Calculated properties

## TaW2Al6 [C222]
HSE06 results
calculated VBM–CBM gap: 0.0 eV